First-principles data

| crystal | symmetry | case | theory | nearest-neighbour Zn–P distance, charge state 0 [angstrom] | magnitude of the Zn displacement from its lattice site for defect charge 0 [angstrom] | nearest-neighbour Zn–P distance, charge state -1 [angstrom] | magnitude of the Zn displacement from its lattice site for defect charge -1 [angstrom] |
|---|---|---|---|---|---|---|---|
| ordered In0.25Al0.75P | P-43m | Zn_In, ordered alloy | HSE06 | 2.36 | 0.06 | 2.39 | 0.00 |